First-principles data

1. scheelite VLuO₄, Dy-on-Lu substitution (Dy_Lu), 1/4 substitution: SCAN+rVV10 net spin moment of the cell 5 μB, largest spin moment on one atom 4.913 μB
2. Al₈N₇P (Cm), neutral Al vacancy (V_Al) (site 2 of 8), relative to the pure elements, supercell of 32 atoms: LDA (remark: doubtful: it includes the strain energy of another functional's geometry) defect formation energy 4.4 eV
3. ZrHfB₄ (P6/mmm), Na-on-Zr substitution (Na_Zr), 1/4 substitution: rev-vdW-DF2 (remark: doubtful: it includes the strain energy of another functional's geometry) substitution energy 4.6 eV
4. Cr₂TiHf₃Si₄ (Amm2): r2SCAN (remark: doubtful: the cell and its end members may not have kept one structure) energy of mixing from Hf2CrSi2 and Ti2CrSi2 in the P4/mbm structure 8.470 meV/atom
5. NbTi₂CN₂ (100) surface (I4mm), 4.6 Å thick: HSE06 work function 3.4 eV
6. Sc₂S₃ (C2/c): r2SCAN energy of formation -2.2 eV/atom; vs measured: Sc2S3 (Fddd): formation enthalpy = -1171.5 kJ/mol (298 K)
7. In4P3Sb (R3m), (11-20) surface, 6.4 Å film: r2SCAN surface energy 0.6 J/m2
8. ZnNiPdBa (112̄0) surface (R3m), 6.5 Å thick: HSE06 work function 3.0 eV
9. InCu₄Pd₇ (001) surface (P1̄), 19.8 Å thick: r2SCAN mean distance to the nearest neighbour 2.634 Å, distance between the film's outermost nuclei 17.87 Å, shortest distance between two atoms 2.602 Å
10. InNbMg₂ (P4/mmm), Zn-on-In substitution (Zn_In), 1/8 substitution: r2SCAN lattice constant a 4.217 Å, lattice constant c 4.354 Å, mean distance from the doped site to its 12 nearest neighbours 2.972 Å, change in volume per atom -1.192 %
11. KH₃Cu₂Se₂O₁₀ (C2/m), neutral H vacancy (V_H) (2-fold site), relative to the pure elements, supercell of 36 atoms: LDA (remark: doubtful: it includes the strain energy of another functional's geometry) defect formation energy 2.3 eV
12. CuBSSe (010) surface (Cc), 14.4 Å thick: r2SCAN surface energy 0.4 J/m2
13. lapieite (NiCuSbS₃), (001) surface, 12.1 Å thick: HISS calculated smallest direct gap 2.359 eV
14. Cr2WMoC4 (Pmm2), Co substituting for Cr (site 2 of 2), 1 in 8: BEEF-vdW density of states within about 0.4 eV of the Fermi level 0.356 states/eV per atom
15. InCoSc₃ (P6₃/mmc), Fe-on-Co substitution (Fe_Co), 1/6 substitution: LDA density of states within about 0.4 eV of the Fermi level 0.917 states/eV per atom
16. Al₄PAsSb₂ (R3m), neutral Al vacancy (V_Al) (next to 1 P and 3 Sb), 32-atom supercell: HSE06 calculated widest gap near the Fermi level 0.697 eV, calculated gap between filled and empty levels 0.000 eV
17. Ba2Sr3In5Sn (P-6m2), neutral Sn-on-In antisite (10-fold site), 33-atom cell: r2SCAN mean outward shift of the defect site's first shell of neighbours 0.007 Å, largest shift of a host atom 0.052 Å
18. TiNb₂SiC₄ (P3m1), vanadium-on-Nb substitution (site 2 of 2), 1/8 substitution: PBEsol substitution energy 0.1 eV
19. ZnPt₂Ir (Cmmm), neutral Zn-on-Pt antisite defect (Zn_Pt), relative to the pure elements, supercell of 32 atoms: OFR2 (remark: doubtful: it includes the strain energy of another functional's geometry) defect formation energy 0.0 eV
20. Mo2SSe2Te, P substituting for Se (site 2 of 2) in a sheet, 1 in 12: HISS (remark: doubtful) calculated widest gap near the Fermi level 0.911 eV
21. Sr2As (I4/mmm), neutral As interstitial, 30-atom cell: r2SCAN largest shift of a host atom 1.180 Å
22. Ni₇Fe (P6̄m2): PBEsol lattice constant a 2.453 Å, lattice constant c 16.08 Å
23. CsRbSb2S4 (C2), (100) surface, 19.7 Å film: PBEsol surface energy 0.2 J/m2
24. IrCoGeSi₃ (Cm): PBEsol volume 14 Å³/atom